First-principles data

Task: estimate the full matrix elements in PBEsol, on HSE06's bands result for Zn4O3S (I-42m).
Answer: electron mobility from full matrix elements 450 cm²/(V s)

Task: estimate the DFT (r2SCAN) result for NaLaTa2O7 (I-4m2, tetragonal).
Answer: density 6.54 g/cm³, energy above competing phases 58 meV/atom and cohesive energy 6.89 eV/atom

Q: What does r2SCAN's bands with HSE06's correction to the gap (with spin-orbit coupling) give for Na3TeF (Pm-3m, cubic) (temperature: 900, carriers: holes, doping: 19)?
A: The calculated band gap with spin-orbit coupling is 3.26 eV.

Task: estimate the r2SCAN0 result for Ca2Hf3O8 (C2/m).
Answer: calculated band gap 7.00 eV

Q: What does r2SCAN with the coupling to phonons give for La3ZrO (Pm-3m, cubic)?
A: The Sommerfeld coefficient γ in r2SCAN, with any correction for spin-orbit coupling is 20.43 mJ/(mol K²).

Q: What does r2SCAN+U give for CuVO(SeO3)2 (P2_1/c, monoclinic)?
A: The largest atomic moment is 0.71 μB, the magnetisation is 0.00 T and the lead of parallel spins over the best other order is -15 meV per magnetic atom.

Q: What does r2SCAN+U give for Na2Ni7O14 (P-1, triclinic)?
A: The density is 4.23 g/cm³ and the energy above competing phases is 47 meV/atom.

Task: estimate the r2SCAN+rVV10 result for LiGaPo2 (I-42d, tetragonal).
Answer: shear modulus 11 GPa and Young's modulus 28 GPa

Q: What does hybrid DFT (HSE06) give for ordered Sb2Te1.5Se1.5 (Cm, monoclinic)?
A: The complexity factor of the holes in HSE06 is 2.7, the hole mass in HSE06, in the lightest direction is 0.10 mₑ, the hole mass in HSE06, in the heaviest direction is 0.35 mₑ, the least vertical distance from the holes' band to the next, near its edge, in HSE06 is 0.62 eV, the assured complexity factor of the holes in HSE06 is 2.7 and the assured density-of-states mass of the holes in HSE06 is 0.28 mₑ.

Q: What does r2SCAN+rVV10 give for the (150) surface of CaCuAl4 (Cmcm)?
A: The work function is 3.95 eV.

Task: estimate the hybrid DFT (HSE06) result for AgFeCl5 (C2/c, monoclinic) (remark: without spin-orbit coupling).
Answer: least vertical distance from the electrons' band to the next, near its edge, in HSE06, up to 5 eV 0.24 eV

Task: estimate the hybrid DFT (HSE06) result for monoclinic NaNiO2.
Answer: magnetic moment 0.00 μB per atom

Q: What does r2SCAN+rVV10 give for the (1 0 0) face of PbLa2S4 (I-42d, tetragonal)?
A: The surface energy is 0.67 J/m².

Task: estimate the Meep, on r2SCAN result for Fe8Al2Si (C2/m).
Answer: contrast of the mask's dense lines 97.8 % and mask's difference in best focus between two pitches 5.7 nm

Task: estimate the r2SCAN+rVV10 result for the (1 1 0) face of Na2In2GeS6 (Cc, monoclinic).
Answer: surface energy 0.46 J/m²

Q: What does DFT (r2SCAN) give for SnAsN3 (P2_1, monoclinic)?
A: The formation energy is 0.45 eV per atom.

Task: estimate the DFT (r2SCAN) result for RuGe2 (C2/m, monoclinic).
Answer: density 8.76 g/cm³, energy above competing phases 46 meV/atom, cohesive energy 4.91 eV/atom and states at Fermi level 0.16 per eV per atom

Task: estimate the r2SCAN+U result for Ruddlesden–Popper Sr4V3O10 (wavelength: 633, thickness: 10).
Answer: redness a* -2, yellowness b* -9, chroma C* 10, share of sunlight that a flat surface absorbs 74 %, transmittance of daylight through a film 10 nm thick 87 % and width of the hyperbolic range of photon energy 0.75 eV

Q: What does DFT (r2SCAN) give for the (1 0 0) face of Y3Au4Ga7 (Immm, orthorhombic)?
A: The work function is 4.17 eV.

Q: What does r2SCAN+rVV10 give for Tb7Cu3Te12 (P1)?
A: The shear modulus is 23 GPa and the Young's modulus is 59 GPa.

Task: estimate the DFT (r2SCAN) result for marcasite-type NiSe2 (Pnnm, orthorhombic).
Answer: density 6.42 g/cm³, energy above competing phases -32 meV/atom and cohesive energy 3.56 eV/atom
In the lab, it shows a density of 6.72 g/cm³ (kullerudite, calculated from cell, X-ray).

Q: What does hybrid DFT (HSE06) give for Bi2(SeO3)3 (P2_1/c, monoclinic)?
A: The calculated least direct gap is 4.87 eV.

Task: estimate the DFT (r2SCAN) result for Ge2Te3 (C2/m).
Answer: calculated band gap 1.17 eV

Q: What does DFT (r2SCAN) give for the (001) surface of CeMo2Si2C (P4/mmm)?
A: The work function is 2.45 eV.